DFT results

Q: What does HSE06 give for the Ga–Ag complex (Ga_Zn–Ag_Zn) in zincite (ZnO) (charge +1, spin 1/2, about C1 symmetry, nucleus: O with 3 Zn at 1.97 to 1.99 Å and 1 Ag at 2.15 Å, 2.15 Å from the atom with the most spin)?
A: The smallest-magnitude principal value of the ¹⁷O hyperfine tensor is -15.0 MHz, the principal component of A(¹⁷O) with the second-largest magnitude is -15.1 MHz, the ¹⁷O HFC principal value Aii (greatest in magnitude) is -124 MHz and the core contribution to the ¹⁷O Fermi contact term is 31.1 MHz.